Computed values

- aqueous H2O2 oxidation of Si–H in Si(SiH3)2(OH)-H with NH3 present, a cluster model of Si, 3 further explicit waters, etchant at 1 mol/L, its parts already together, multistep oxidation: LC-ωPBE-D3(BJ)/SMD//B3LYP-D4 (remark: this method missed its lab check) activation free energy at 25 °C (largest rise from the reactants or any earlier minimum) 121.0 kJ/mol, common logarithm of the transition-state theory (TST) rate per bond per second with 1 molar pre-associated etchant at 25 °C -8.4
- Si–Si bond oxidation by H2O2 in water (Si(SiH3)(SnH3)(OH)-SiH3 cluster model of SiGeSn), 3 further explicit waters, etchant at 1 mol/L, multistep oxidation: LC-ωPBE-D3(BJ)/SMD//B3LYP-D4 (remark: this method missed its lab check) activation free energy at 25 °C (largest rise from the reactants or any earlier minimum) 137.8 kJ/mol, log10 of the Eyring rate constant per bond (s⁻¹) at 25 °C and 1 M etchant -11.3
- the aqueous oxidation of the Si-H bond of Si(NH2)3-H (a cluster model of hydrogen-rich nitride or polysilazane) by H2O2, 3 further explicit waters, etchant at 1 mol/L, an alternative to the lowest path found, multistep oxidation: ωB97M-V/SMD//B3LYP-D4 (remark: this method missed its lab check; the vibrations don't confirm a saddle; probably too high, as this functional overestimates saddles with a long O-O bond) activation free energy at 25 °C (largest rise from the reactants or any earlier minimum) 99.5 kJ/mol
- the aqueous oxidation of the Ge-Si bond of Ge(SiH3)F2-SiH3 (a cluster model of SiGe) by HO2⁻, 3 further explicit waters, etchant at 1 mol/L, a second alternative to the lowest path found, multistep oxidation: ωB97M-V/SMD//B3LYP-D4 (remark: this method missed its lab check; rough, as a constrained structure stands in for a saddle; ωB97M-V's barriers for Ge and SiGe are far above those from measured etch rates) activation free energy at 25 °C (largest rise from the reactants or any earlier minimum) 61.2 kJ/mol
- hydrolysis of the In–As bond in the InAs cluster model In(OH)2(H2O)-AsH2 by H2O in aqueous solution, 2 further explicit waters, in pure water, hydrolysis: ωB97M-V/C-PCM//B3LYP-D4 (remark: this method missed its lab check; the metal has fewer neighbors than in many solids, so may react far more easily than its film; the metal may hold too few waters; ωB97M-V's barriers on metals are below measured ones) activation free energy at 25 °C (largest rise from the reactants or any earlier minimum) 123.2 kJ/mol, log10 of the per-bond transition state theory rate in s⁻¹ at 25 °C in pure H2O -8.8
- scission of the Si–O bond of Si(CH2OH)(OH)2-OSiH3, a cluster model of a low-κ film or a silane monolayer, by HF together with H3O⁺ in water, 3 further explicit waters, etchant at 1 mol/L, its parts already together, associative path: ωB97M-V/C-PCM//B3LYP-D4 (remark: this method missed its lab check) activation free energy at 25 °C (largest rise from the reactants or any earlier minimum) 53.3 kJ/mol, common logarithm of the transition-state theory (TST) rate per bond per second with 1 molar pre-associated etchant at 25 °C 3.5
- aqueous cleavage of the Si-O bond of Si-OH at a corner of the cube Si8O12, whose other corners bear H (a cluster model of SiO2) by water (helped by H3PO4), 3 further explicit waters, etchant at 1 mol/L, an alternative to the lowest path found, associative path: LC-ωPBE-D3(BJ)/SMD//B3LYP-D4 (remark: this method missed its lab check) activation free energy at 25 °C (largest rise from the reactants or any earlier minimum) 79.6 kJ/mol
- the aqueous cleavage of the Ge-O bond of Ge(OH)3-OGe(OH)3 (a cluster model of GeO2) by acid hydrolysis with H3O⁺, 4 further explicit waters, etchant at 1 mol/L, associative path: LC-ωPBE-D3(BJ)/SMD//B3LYP-D4 (remark: this method missed its lab check; probably too high, as the hydronium must stay beside the bond) activation free energy at 25 °C (largest rise from the reactants or any earlier minimum) 50.5 kJ/mol, log10 of the Eyring rate constant per bond (s⁻¹) at 25 °C and 1 M etchant 3.9